Calculated properties

MS2 predicts that AlZn3 (R-3m, rhombohedral) (+1.5% (0001) biaxial strain) has a density of electronic states g(E) within roughly 0.2 eV on either side of the Fermi level of 0.284 states/eV per atom and an avg. Fermi velocity v_F of 14.05 10⁵ m/s.